Simulation summary

| crystal | system | method | remark | result |
|---|---|---|---|---|
| gas-phase protolysis NiCp2 + HCOOH → Ni(HCOO)Cp + CpH | - | PBE0-D3(BJ)//ωB97X-D3(BJ) | the same calculation in ωB97M-V missed its lab check on transition metals' reaction enthalpies | ΔH_rxn at 298 K 34.7 kJ/mol |
| Ir(acac)(CO) + NH3 → IrH(acac)(NH2)(CO) (gas-phase oxidative addition) | acac: acetylacetonate | ωB97M-V//ωB97X-D3(BJ) | this method missed its lab check on transition metals' reaction enthalpies; a species has a lower, rearranged form | ΔH_rxn at 298 K -129.3 kJ/mol; Gibbs free energy of the products relative to the reactants at 100 °C and 1 bar -72.3 kJ/mol; Gibbs free energy of the products relative to the reactants at 200 °C and 1 bar -57.0 kJ/mol; Gibbs free energy of the products relative to the reactants at 300 °C and 1 bar -41.8 kJ/mol; Gibbs free energy of the products relative to the reactants at 400 °C and 1 bar -26.9 kJ/mol |
| gas-phase reaction Mo(cyclo[CH2CHCHCHCHCHCH])(CO)2 + B(OH)(OSiH3)2 → MoH(cyclo[CH2CHCHCHCHCHCH])(OB(OSiH3)2)(CO)2 | second reactant: a molecular model of boron's hydroxyl; surface modeled: silica | PBE0-D3(BJ)//ωB97X-D3(BJ) | not checked against measurements | ΔH_rxn at 298 K -68.3 kJ/mol |
| the gas-phase reaction Si(CH3)3(OCH3) + Si(OCH3)(OSiH3)3 → Si(CH3)3(OSi(OSiH3)3) + CH3OCH3 | second reactant: a molecular model of a methoxy group; surface modeled: silica | PBE0-D3(BJ)//ωB97X-D3(BJ) | not checked against measurements | ΔH_rxn at 298 K -44.5 kJ/mol |
| gas-phase reaction Al(tBu)Cl2 → AlHCl2 + Me2C=CH2 | - | PBE0-D3(BJ) | not checked against measurements | enthalpy of reaction at 298 K 107.5 kJ/mol; reaction entropy at a temperature of 298 K and a pressure of 1 bar 150 J/(mol K) |
| gas-phase oxidative addition Rh(hfac)(CO)2 + SiH4 → RhH(SiH3)(hfac)(CO)2 | hfac: hexafluoroacetylacetonate | r²SCAN-D4//ωB97X-D3(BJ) | the same calculation in ωB97M-V missed its lab check on transition metals' reaction enthalpies | ΔH_rxn at 298 K -6.7 kJ/mol |
| gas-phase reaction Ga(OtBu)3 + NH3 → Ga(NH2)(OtBu)2 + tBuOH | - | r²SCAN-D4//PBE0-D3(BJ) | not checked against measurements | enthalpy of reaction at 298 K 29.4 kJ/mol |
| gas-phase proton-transfer reaction AlF3 + N2H4 → Al(NH2NH)F2 + HF | - | PW6B95-D3(BJ)//ωB97X-D3(BJ) | - | ΔH_rxn at 298 K 62.7 kJ/mol |
| gas-phase reaction SbH2(SMe) → SbH + MeSH | - | PBE0-D3(BJ) | not checked against measurements | enthalpy of reaction at 298 K 137.1 kJ/mol; reaction entropy at a temperature of 298 K and a pressure of 1 bar 140 J/(mol K) |
| gas-phase silylation Pt(acac)2 + Si2H6 → Pt(SiH3)(acac) + SiH3OC(CH3)(CHC(CH3)(O)) | acac: acetylacetonate | PBE0-D3(BJ)//ωB97X-D3(BJ) | not checked against measurements; a species has a lower, rearranged form | ΔH_rxn at 298 K 69.3 kJ/mol |
| gas-phase ligand-exchange reaction TiBr4 + AlH3 → TiHBr3 + AlH2Br | - | CCSD(T)//ωB97X-D3(BJ) | not checked against measurements | ΔH_rxn at 298 K 16.7 kJ/mol |
| gas-phase ligand-exchange reaction WCl6 + SiH2I2 → WCl5I + SiH2ClI | - | PBE0-D3(BJ)//ωB97X-D3(BJ) | not checked against measurements | ΔH_rxn at 298 K -3.6 kJ/mol |
| the gas-phase reaction GaH2(iPr) → GaH + C3H8 | - | ωB97M(2)//PBE0-D3(BJ) | not checked against measurements | enthalpy of reaction at 298 K 37.1 kJ/mol |
| gas-phase proton-transfer reaction Rh(CH2CHCH2)(CO)2 + HCl → RhCl(CO)2 + CH3CHCH2 | - | PBE0-D3(BJ)//ωB97X-D3(BJ) | the same calculation in ωB97M-V missed its lab check on transition metals' reaction enthalpies | ΔH_rxn at 298 K 29.4 kJ/mol |
| gas-phase reaction Si(tBu)Cl3 → SiHCl3 + Me2C=CH2 | - | CCSD(T)//PBE0-D3(BJ) | not checked against measurements | enthalpy of reaction at 298 K 125.1 kJ/mol |
| gas-phase reaction Al(N(CH3)2)2(MeCp) → AlH(N(CH3)2)2 + cyclo[C(CH2)CHCHCHCH] | - | rev-vdW-DF2//PBE0-D3(BJ) | not checked against measurements | enthalpy of reaction at 298 K 148.6 kJ/mol |